First-principles data

Crystal; Symmetry; Theory; Remark; Energy of mixing ΔE_mix (reference states: Sc3In2N5 and Sc3Al2N5, both in space group R-3m) [meV per atom]
InAlSc3N5; P2/m; HSEsol; doubtful: it includes the strain energy of another functional's geometry; 42.31